First-principles data

With harmonic transition-state theory on RPBE//rev-vdW-DF2, we obtain for the elementary step Ti(CH3)Cl3* → Ti(CH3)Cl2* + Cl* on the Al-terminated (110) surface of γ-TiAl (remark: may include the slab's own magnetism) a common logarithm of the rate constant of the back reaction in s⁻¹ per site, at 300 °C and unit coverages of 11.9. With harmonic transition-state theory on RPBE//rev-vdW-DF2, we obtain for dissociation of adsorbed N2 into 2 adsorbed N atoms on Rh(111) at a F precoverage of 11.9 nm⁻² (surface cell area 1.01 nm²) (remark: the layer rearranges into a higher form than its reference, and a lower one may exist) a common logarithm of the rate constant of the back reaction in s⁻¹ per site, at 300 °C and unit coverages of -18.2 and a log10 of the reactive sticking coefficient at 300 °C, neglecting site blocking by the layer of -50.9. With harmonic transition-state theory on r2SCAN+rVV10//rev-vdW-DF2, we obtain for the reaction SiH4* + Cl* → SiH3* + HCl* on Co/Si-terminated CoSi(100) precovered with 8.5 Cl per nm² (surface cell area 1.17 nm²) (remark: the same calculation in rev-vdW-DF2 missed its lab check on clean surfaces' barriers; the surface itself rearranges; the barrier may be too high, as the path starts above the reactants' lowest state; the layer rearranges into a higher form than its reference, and a lower one may exist; the slab's lower magnetic state isn't used) a common logarithm of the rate constant of the back reaction in s⁻¹ per site, at 300 °C and unit coverages of -8.0. Calculations on Ti(CH3)2* → Ti(CH3)* + CH3* on the Si-terminated C49-TiSi2(021) surface (a < c < b) with harmonic transition-state theory on RPBE//rev-vdW-DF2 (remark: the path may not begin at the reactant's pose; DFT didn't follow the whole path) yield a common logarithm of the rate constant of the back reaction in s⁻¹ per site, at 300 °C and unit coverages of 6.8. With harmonic transition-state theory on rev-vdW-DF2, we obtain for CH3C(O)CHCC(ads) → CH2C(O)CHCC(ads) + H(ads) on Si-terminated CoSi2(111) (remark: this method missed its lab check on barriers) a common logarithm of the rate constant of the back reaction in s⁻¹ per site, at 300 °C and unit coverages of 6.8. Calculations on the elementary step NiCl2* + H* → NiCl* + HCl* on Ni/Si-terminated NiSi(111) with harmonic transition-state theory on rev-vdW-DF2 (remark: this method missed its lab check on barriers; the saddle is only one stage's, and another may be higher; DFT didn't follow the whole path) yield a common logarithm of the rate constant of the back reaction in s⁻¹ per site, at 300 °C and unit coverages of 12.2. With harmonic transition-state theory on RPBE//rev-vdW-DF2, we obtain for the reaction Mo(CH2CHCH2)Cp(CO)2* + O* → Mo(cyclo[CCHCHCHCH])(CH2CHCH2)(CO)2* + OH* on Mo(111) a common logarithm of the rate constant of the back reaction in s⁻¹ per site, at 300 °C and unit coverages of 4.1. Calculations on the TaH* + H* → Ta* + H2* step on the Si-terminated (10-12) facet of TaSi2 with harmonic transition-state theory on rev-vdW-DF2 (remark: this method missed its lab check on barriers) yield a common logarithm of the rate constant of the back reaction in s⁻¹ per site, at 300 °C and unit coverages of 7.2. Calculations on SiCl3I* → SiCl3* + I* on Ru/Si-terminated RuSi(110) with the CsCl structure with harmonic transition-state theory on RPBE//rev-vdW-DF2 yield a common logarithm of the rate constant of the back reaction in s⁻¹ per site, at 300 °C and unit coverages of -5.1 and a log10 of the reactive sticking coefficient at 300 °C of -12.6. With harmonic transition-state theory on r2SCAN+rVV10//rev-vdW-DF2, we obtain for the reaction Ru(C2H5)Cp(CO)2* → Ru(C2H5)Cp(CO)* + CO* on Ru(10-11) (remark: the same calculation in rev-vdW-DF2 missed its lab check on barriers; a bond is so stretched that an adsorbate may be little more than its pieces; the saddle is mainly another motion than the bond's breaking) a common logarithm of the rate constant of the back reaction in s⁻¹ per site, at 300 °C and unit coverages of -4.9. With harmonic transition-state theory on optB88-vdW//rev-vdW-DF2, we obtain for C6* (chain) → CCCC* + C2* on Al/Co-terminated CoAl(110) (chain-C6: a chain of bare carbon atoms) (remark: the same calculation in rev-vdW-DF2 missed its lab check on barriers; the program warned about an electronic state; the barrier may be too low, as DFT didn't follow the whole path) a common logarithm of the rate constant of the back reaction in s⁻¹ per site, at 300 °C and unit coverages of 0.5. Calculations on the reaction NH* + O* → OH* + N* on Sc/Si-terminated ScSi(010) (axes c < a < b) with harmonic transition-state theory on rev-vdW-DF2 (remark: this method missed its lab check on barriers; a lower minimum than the products' lies just after the saddle) yield a common logarithm of the rate constant of the back reaction in s⁻¹ per site, at 300 °C and unit coverages of 13.1. Calculations on the dissociation of adsorbed SiF into adsorbed F and Si on the Ni-terminated δ-Ni2Si(100) surface (lattice parameters b < a < c) with harmonic transition-state theory on rev-vdW-DF2 (remark: this method missed its lab check on barriers; the surface itself rearranges) yield a common logarithm of the rate constant of the back reaction in s⁻¹ per site, at 300 °C and unit coverages of 8.0. Calculations on the reaction Si2H6* → SiH3SiH2* + H* on Cu(111) with harmonic transition-state theory on optB88-vdW//rev-vdW-DF2 (remark: the same calculation in rev-vdW-DF2 missed its lab check on barriers; it probably has a faster way to split) yield a common logarithm of the rate constant of the back reaction in s⁻¹ per site, at 300 °C and unit coverages of 11.7 and a log10 of the reactive sticking coefficient at 300 °C of 0.0. Calculations on C2H6* → 2 CH3* on the Si-terminated (112) surface of tetragonal WSi2 with harmonic transition-state theory on RPBE//rev-vdW-DF2 yield a common logarithm of the rate constant of the back reaction in s⁻¹ per site, at 300 °C and unit coverages of -15.0 and a log10 of the reactive sticking coefficient at 300 °C of -19.6. With harmonic transition-state theory on rev-vdW-DF2, we obtain for CO2(ads) → CO(ads) + O(ads) on Al-terminated Al3Ta(110) (remark: this method missed its lab check on barriers; the saddle has no imaginary mode on a rigid slab; a lower minimum than the products' lies just after the saddle) a common logarithm of the rate constant of the back reaction in s⁻¹ per site, at 300 °C and unit coverages of 4.0.